{"formula": "Sn3Si6C", "sg": "Imm2", "case": "+1% biaxial strain in the (001) plane", "xc": "WC", "remark": "doubtful: the k-mesh, or the interpolation on it, may be too coarse", "average DOS within approximately ±0.2 eV of the Fermi level [states/eV per atom]": 0.136}
{"formula": "W5Mo4", "sg": "I4/mmm", "xc": "MS1", "average DOS within approximately ±0.2 eV of the Fermi level [states/eV per atom]": 0.481}